Simulation summary

- (001)-oriented polar orthorhombic Hf0.5Zr0.5O2 (space group Pca2_1) between short-circuited (110)-oriented molybdenum electrodes, 8 cation planes thick, ordered alloy, bcc Mo strained to fit the film, single domain, polarization counted from cubic fluorite, with Si in place of all the outermost cations at its top interface: LDA on r²SCAN+rVV10 geometries (remark: not checked against measurements; an interface reacted) difference in average electron barrier height of the two interfaces (polarization up minus down) -0.29 eV, excess energy of the P↑ state over the P↓ state 0.13 J m⁻²